Calculated properties

[r2SCAN meta-GGA] Sr3In8Al3 (Immm): width of hyperbolic range = 0.00 eV, mean interband ε2 from 800 to 2500 nm = 49
[r2SCAN meta-GGA] ordered Zr0.5Ti0.5B2 (P6/mmm): states at the Fermi level per eV per atom of its element (Zr 4d) = 0.19, states at the Fermi level per eV per atom of its element (Ti 3d) = 0.32, states at the Fermi level per eV per atom of its element (B 2p) = 0.031
[r²SCAN+U shifted to the HSE06 gap] Li7Co3Mn2O12 (C2/m): onset of direct absorption at 1 per μm = 3.75 eV, theoretical onset above band gap = 0.17 eV, onset of direct absorption at 10 per μm = 4.35 eV, direct absorption at 589 nm = 0.00 per μm, efficiency of an ideal solar cell 0.5 μm thick by direct absorption = 0.3 %
[r2SCAN meta-GGA] Mn-Ir-Ga compound MnIr2Ga8 (C2/m): theoretical band gap = 0.00 eV